First-principles data

[rev-vdW-DF2] adsorbed CH3CN on Si-terminated CoSi2(111) carrying 2.7 pre-adsorbed Co per nm², 1.12 nm² cell: nearest surface Co distance from adsorbate C = 1.90 Å, nearest surface Si distance from adsorbate N = 1.75 Å, nearest surface Co distance from adsorbate N = 2.03 Å, C–H bond length in the adsorbate = 1.10 Å, d_C–C of the adsorbed species = 1.51 Å, C–N bond length in the adsorbate = 1.29 Å